Computed values

| formula | space group | method | result |
|---|---|---|---|
| YSbSe3 | P21/m | r2SCAN+rVV10 | hole density of states mass 0.99 m_e; effective density of valence states at 300 K 2.5e+19 per cm³; distance to the next valence band 0.36 eV |
| Zr2RhPt3Si4 | P-4m2 | DFT (r2SCAN) | states at the Fermi level 0.23 per eV per atom |
| CePu2O6 | P-3m1 | r2SCAN+U | energy above hull 0.0 meV/atom; density 10.07 g/cm³ |
| monoclinic iron orthoniobate | P2/c | r2SCAN+U | bulk modulus 202 GPa |